SiH4* scission to SiH3* + H* on Si-terminated PtSi (011) (axis convention b < a < c) precovered by 17.7 Pt nm⁻², 1.58 nm² surface supercell by r²SCAN+rVV10//rev-vdW-DF2 (remark: the same calculation in rev-vdW-DF2 missed its lab check on clean surfaces' barriers; a bond is so stretched that an adsorbate may be little more than its pieces; the saddle has no imaginary mode on a rigid slab) => reverse activation energy relative to the separately adsorbed products 2.07 eV
monoclinic hafnium oxide, lutetium at the hafnium position next to carbon at the oxygen position (LuHf–CO), net charge 0, electron spin 1/2, host O site with 3 bonds to Hf averaging 2.08 Å, symmetry close to C1 by r²SCAN on HSE06 geometries => integrated spin density summed over all C sites 0.72 electrons, integrated spin density summed over all Hf sites 0.07 electrons, integrated spin density summed over all Lu sites 0.00 electrons, integrated spin density summed over all O sites 0.22 electrons
SiHCl2 adsorbed on Si-terminated MnP-type RhSi(011) (axes b < a < c) precovered with 4.4 PF3 per nm², 1.58 nm² cell by optB88-vdW//rev-vdW-DF2 (remark: the same calculation in rev-vdW-DF2 missed its lab check on clean surfaces; an adsorbed state may be short-lived) => coverage-induced change in adsorption energy from the clean surface (positive if weaker) 1.23 eV
zinc-blende cadmium telluride in F-43m, antimony at the tellurium position (SbTe) by HSE06 hybrid DFT => nearest-neighbor Sb-Cd distance (charge state 0) 2.75 Å, Sb dopant offset from the lattice site at q = 0 0.03 Å